Calculated properties

At the r²SCAN level, Cl on a Si site at the Si-terminated NiSi2(111)/N-terminated TiN(111) coincidence interface (substituting for Si 1.8 Å from the interface plane, one solute atom per 0.88 nm², matched at 7:12 surface cells, rotated by 10.9°, TiN strained by -2.8% and -2.8%) (remark: not checked against measurements; an idealized interface, with no sites tried inside the TiN; the solute relaxes over 1 Å off that site) shows a bulk-to-segregation-site energy difference for the solute, substitutional in bulk NiSi2 as reference (negative = exothermic segregation) of -1.51 eV.